DFT results

defect complex of N_O and F near the interface of amorphous Al₂O₃ on amorphous InGaZnO₄ (2.5 Å into the a-InGaZnO₄ from interface 1) was studied in DFT (r2SCAN) (remark: one site in one model; includes a wider rearrangement of the stack; its depth differs with its charge; not checked against measurements), where its binding energy (positive if bound) relative to interstitial F 6.3 Å into the amorphous InGaZnO4 (Fermi level at the VBM of amorphous InGaZnO4) equals -0.60 eV and its binding energy (positive if bound) relative to interstitial F 6.3 Å into the amorphous InGaZnO4 (Fermi level at mid-gap of amorphous InGaZnO4) equals 0.62 eV.
Within rev-vdW-DF2, gaseous HfI4 (from the crystal with space group C2/c, 4 formula units per primitive cell) is found to have a dipole moment of 0.00 D and a lowest harmonic wavenumber of 44 cm-1.
Within CCSD(T)//ωB97X-D3(BJ), the CuCl⁻ + NH₃⁺ ion-pair channel of gas-phase CuCl(NH₃) under electron impact (remark: not checked against measurements) is found to have a thermochemical threshold energy at 0 K of 10.73 eV.
EtSH adsorbed on a free monolayer of WSe2 (adsorbed as the whole molecule, 0.66 per square nanometre) was studied in r2SCAN+rVV10, where its deformation energy of the surface equals 0.00 eV, its deformation energy of the adsorbate equals 0.00 eV, its interaction energy of the deformed adsorbate and surface equals -0.33 eV and its nonlocal dispersion term of the adsorption energy equals -0.23 eV.
Within r2SCAN ΔSCF, interstitial O in monoclinic ZrO2 [P21/c] (charge 0, on the O site with 3 Zr at 2.05 to 2.16 Å, atom: Zr with 8 O at 2.09 to 2.31 Å, 2.2 Å from the defect) (remark: such values missed their lab check, which had only other elements) is found to have a core-level Zr 3d binding-energy shift (relative to the perfect crystal) of 0.24 eV, an initial-state part of the Zr 3d shift (relative to the perfect crystal) of 0.29 eV and a final-state (screening) part of the Zr 3d shift (relative to the perfect crystal) of -0.05 eV.
Within DFT (r2SCAN), interstitial B at the perfect 60° dislocation in Si [Fd-3m] (Burgers vector 1/2⟨110⟩, line along ⟨110⟩, glide plane (111), core structure: glide set, with a 5/7 ring and its core atoms paired along the line, one defect per 15.4 Å of line) (remark: this method missed its lab check) is found to have a binding energy to the dislocation (positive if they attract, charge +1) of 1.80 eV, a binding energy to the dislocation (positive if they attract, charge 0) of 2.20 eV and a binding energy to the dislocation (positive if they attract, charge -1) of 2.80 eV.
The C–C complex (CO–CO) in low quartz (SiO₂) (charge +1, spin 1/2, about C1 symmetry, nucleus: C with 1 C at 1.30 Å and 2 Si at 1.82 to 1.88 Å, part of the defect, 1.3 Å from the atom with the most spin) was studied in hybrid DFT (HSE06) (remark: this charge is never the stable one), where its principal ¹³C hyperfine value (smallest in size) equals 32.9 MHz, its principal ¹³C hyperfine value (middle in size) equals -38.5 MHz, its principal ¹³C hyperfine value (largest in size) equals -43.2 MHz and its core-polarization part of the isotropic ¹³C hyperfine coupling equals -23.3 MHz.
The reaction SiH3(g) + Cl* → SiH3Cl(g) (abstraction by a radical) at a surface Ge atom next to Ge on Cl-covered Si(001)-2×1 (2.36 nm² cell) was studied in transition-state theory on r2SCAN+rVV10 (remark: this method missed its lab check on barriers; a barrierless path may exist), where its log10 of the rate of crossing the barrier in s⁻¹ (from the gas at 1 Torr, per free site, 400 °C) equals 4.4, its log10 of the rate of crossing the barrier in s⁻¹ (from the gas at 1 Torr, per free site, 600 °C) equals 4.4, its log10 of the rate of crossing the barrier in s⁻¹ (from the gas at 1 Torr, per free site, 800 °C) equals 4.4 and its log10 of the rate of crossing the barrier in s⁻¹ (from the gas at 1 Torr, per free site, 1000 °C) equals 4.4.
An O atom (bonded to 2 Ga and 1 Zn; 2.57 Å from the defect) at interstitial H (charge -1; as H on metal; nearest metals Zn at 1.7 Å, Ga at 1.8 Å, Zn at 2.2 Å, Ga at 2.9 Å and Ga at 3.1 Å) in low-density a-InGaZnO₄ model with ρ = 5.53 g·cm⁻³ was studied in DFT (r2SCAN) (remark: not checked against measurements; a learned potential made the glass; usually not the lowest form at this charge; without the cell's charged background, about 0.2 eV higher per unit of positive charge; with the core hole its sign may differ), where its initial-state O 1s binding-energy shift (relative to its element's mean in the defect-free film) equals -0.05 eV and its initial-state O 1s binding-energy shift (relative to the same atom without the defect) equals -0.25 eV.
Within r2SCAN-D4//ωB97X-D3(BJ), gaseous ZrCl2Br2 (name: dibromodichlorozirconium) is found to have a vertical ionization energy of 10.51 eV.
Within DFT (r2SCAN), P on C's site next to interstitial F in 4H-SiC [P63mc] (4H polytype, charge 0, on the C site with 4 Si at 1.88 to 1.90 Å) is found to have a Bader charge of C (one atom 3.4 Å from the defect's centre) of -2.69 e, a Bader charge of C (mean over 2 atoms 3.9 Å from the defect's centre) of -2.73 e, a Bader charge of Si (one atom 4.3 Å from the defect's centre) of 2.76 e, a Bader charge of Si (one atom 4.4 Å from the defect's centre) of 2.76 e, a Bader charge of C (one atom 4.5 Å from the defect's centre) of -2.73 e and a Bader charge of Si (one atom 4.7 Å from the defect's centre) of 2.75 e.
Within ωB97X-D3(BJ), the transition state of the gas-phase protolysis AlH(CH3)2 + N2H4 → Al(NH2NH)(CH3)2 + H2 (singlet path) is found to have a magnitude of the imaginary frequency of 1247 cm-1, a Al-H distance (additional bond between the two reactants) of 1.80 Å, a Al-H Mayer bond order (additional bond between the two reactants) of 0.23 and a total Hirshfeld charge on the first reactant's atoms of 0.01 e.
the reaction C2H6* → C2H5* + H* on Ir(111) was studied in RPBE//rev-vdW-DF2, where its energy of the transition state relative to the gas-phase reactant equals 1.02 eV.
CH₃CH(CH)NCHCH* → CH₃C(CH)NCHCH* + H* on the Ni/Si-terminated NiSi(010) surface (lattice parameters b < a < c) was studied in harmonic transition-state theory on rev-vdW-DF2 (remark: this method missed its lab check on barriers), where its log10 of the forward rate constant in s⁻¹ (200 °C) equals 5.3, its log10 of the forward rate constant in s⁻¹ (300 °C) equals 6.6, its log10 of the forward rate constant in s⁻¹ (400 °C) equals 7.6 and its log10 of the backward rate constant in s⁻¹ (300 °C, per site at unit coverages) equals 3.6.
A substitutional Pt impurity at the Ga site (PtGa) in ZB GaAs (charge state -1, free-carrier scattering neglected, defect concentration 1 × 10²⁰ cm⁻³) was studied in r2SCAN + T-matrix and Boltzmann transport (remark: this method missed its lab check on dopants that give free carriers; the defect's scattering is probably a little low; rough, as its electronic state depends on the k-points; sensitive to a small gap between the defect's levels), where its lattice thermal conductivity at 300 K (free paths limited by boundaries to 20 nm) equals 5.05 W/(m K), its lattice thermal conductivity at 300 K (free paths limited by boundaries to 100 nm) equals 8.76 W/(m K) and its lattice thermal conductivity at 300 K (free paths limited by boundaries to 1000 nm) equals 13.0 W/(m K).
Within ωB97X-D3(BJ), gaseous C2H5Br⁻ (doublet, in loosely held pieces, anion of: bromoethane) is found to have a Hirshfeld charge on the Br atom of -0.86 e and a Hirshfeld spin population on the Br atom of 0.00.